Calculated properties

When tetragonal As2 Cu1 Ga3 Te2 (space group P-4m2) is calculated with r2SCAN meta-GGA, the theoretical density is 5.64 g cm⁻³, the energy relative to competing phases is 16 meV/atom and the cohesive energy is 3.22 eV/atom. When LiEu2Hg (space group P4/mmm) is calculated with r²SCAN+rVV10, the theoretical density is 7.16 g cm⁻³, the energy relative to competing phases is 17 meV/atom, the cohesive energy is 2.11 eV/atom and the electronic density of states at the Fermi level N(E_F) is 0.79 per eV per atom. We ran r2SCAN meta-GGA on orthorhombic Ni2 Te2 Y5 (space group Cmcm) and found that its theoretical density is 6.02 g cm⁻³, its energy relative to competing phases is 5 meV/atom, its cohesive energy is 4.71 eV/atom and its electronic density of states at the Fermi level N(E_F) is 0.81 per eV per atom. In experiments on Cu1 K1 O1 (KAgO type, I-4m2), the density is 3.32 g/cm³ (X-ray density). When tetragonal Cu1 K1 O1 (space group I4/mmm) is calculated with r2SCAN meta-GGA, the theoretical density is 3.36 g cm⁻³, the energy relative to competing phases is -60 meV/atom and the cohesive energy is 3.62 eV/atom. We ran r2SCAN meta-GGA on rhombohedral Rh1 Sr2 Zn1 (space group R3m) and found that its theoretical density is 4.38 g cm⁻³, its energy relative to competing phases is -48 meV/atom, its cohesive energy is 2.99 eV/atom and its electronic density of states at the Fermi level N(E_F) is 0.80 per eV per atom. We ran r²SCAN+U on Na2MnO3 (space group C2/m) and found that its theoretical density is 4.00 g cm⁻³ and its energy relative to competing phases is -68 meV/atom. In experiments on AlTaO4 (Pbcn), the density is 7.47 g/cm³ (alumotantite). We ran r²SCAN+rVV10 on alumotantite (AlTaO4) and found that its theoretical density is 7.56 g cm⁻³, its energy relative to competing phases is -34 meV/atom and its cohesive energy is 7.18 eV/atom. We ran r2SCAN meta-GGA on monoclinic In1 S3 Y1 (space group P2_1/m) and found that its theoretical density is 3.58 g cm⁻³, its energy relative to competing phases is 52 meV/atom and its cohesive energy is 4.60 eV/atom. We ran r2SCAN meta-GGA on rhombohedral C1 Sc2 (space group R-3m) and found that its theoretical density is 3.18 g cm⁻³, its cohesive energy is 5.80 eV/atom and its electronic density of states at the Fermi level N(E_F) is 0.544 per eV per atom. We ran r2SCAN meta-GGA on rhombohedral C2 Mg2 Ti1 Zr3 (space group R3m) and found that its theoretical density is 4.54 g cm⁻³, its energy relative to competing phases is 34 meV/atom, its cohesive energy is 5.58 eV/atom and its electronic density of states at the Fermi level N(E_F) is 0.39 per eV per atom. When Ti5Si2Sb (space group I4/mcm) is calculated with r2SCAN meta-GGA, the theoretical density is 5.26 g cm⁻³, the energy relative to competing phases is 6 meV/atom, the cohesive energy is 5.16 eV/atom and the electronic density of states at the Fermi level N(E_F) is 0.84 per eV per atom. We ran r²SCAN+rVV10 on BiCoS (space group P213) and found that its theoretical density is 9.54 g cm⁻³, its energy relative to competing phases is 114 meV/atom and its cohesive energy is 3.73 eV/atom. We ran r2SCAN meta-GGA on MoMnB2 (space group Amm2) and found that its theoretical density is 7.49 g cm⁻³, its energy relative to competing phases is 8 meV/atom, its cohesive energy is 5.80 eV/atom and its electronic density of states at the Fermi level N(E_F) is 0.22 per eV per atom. As measured, Bi2Te2S (R-3m) has a density of 7.5 g/cm³ (tetradymite, natural mineral). We ran rev-vdW-DF2 on tetradymite Bi2Te2S and found that its theoretical density is 7.36 g cm⁻³ and its energy relative to competing phases is -14 meV/atom. We ran r²SCAN0 on Ga7AlRh8F48 (space group R-3) and found that its theoretical density is 5.09 g cm⁻³ and its energy relative to competing phases is 14 meV/atom. We ran r2SCAN meta-GGA on ZnHfN2 (space group Pna21) and found that its theoretical density is 8.44 g cm⁻³, its energy relative to competing phases is 56 meV/atom and its cohesive energy is 5.47 eV/atom. When trigonal C3 Ta2 Zr1 (space group P-3m1) is calculated with r2SCAN meta-GGA, the theoretical density is 11.59 g cm⁻³, the energy relative to competing phases is -1 meV/atom, the cohesive energy is 8.24 eV/atom and the electronic density of states at the Fermi level N(E_F) is 0.26 per eV per atom. In the lab, GaO(OH) (orthorhombic, Pnma) shows a density of 5.2 g/cm³. We ran r²SCAN+rVV10 on β-GaO(OH) and found that its theoretical density is 5.47 g cm⁻³, its energy relative to competing phases is 10 meV/atom and its cohesive energy is 4.54 eV/atom. We ran r²SCAN+U on Zn3MnFe8O16 (space group P-4m2) and found that its theoretical density is 5.21 g cm⁻³ and its energy relative to competing phases is 0 meV/atom. We ran r2SCAN meta-GGA on Ba3Cd9In2 (space group Immm) and found that its theoretical density is 6.94 g cm⁻³, its energy relative to competing phases is 37 meV/atom, its cohesive energy is 1.80 eV/atom and its electronic density of states at the Fermi level N(E_F) is 0.54 per eV per atom. When Be26PdSe27 (space group F-43m) is calculated with HSEsol, the theoretical density is 4.48 g cm⁻³ and the energy relative to competing phases is 43 meV/atom. We ran r2SCAN meta-GGA on orthorhombic P1 Ti1 V1 (space group Pnma) and found that its theoretical density is 5.34 g cm⁻³, its energy relative to competing phases is -149 meV/atom, its cohesive energy is 5.43 eV/atom and its electronic density of states at the Fermi level N(E_F) is 0.43 per eV per atom. As measured, WS2 (P63/mmc) has a density of 7.5 g/cm³ (hexagonal, 298 K) and a cohesive energy of 5.71 eV per atom (heats of formation). We ran r²SCAN+rVV10 on 2H-WS2 (space group P63/mmc) and found that its theoretical density is 7.58 g cm⁻³, its energy relative to competing phases is -916 meV/atom and its cohesive energy is 5.77 eV/atom. We ran r²SCAN+U on Y2FeCrO6 (space group P21/c) and found that its theoretical density is 5.70 g cm⁻³ and its energy relative to competing phases is 6 meV/atom.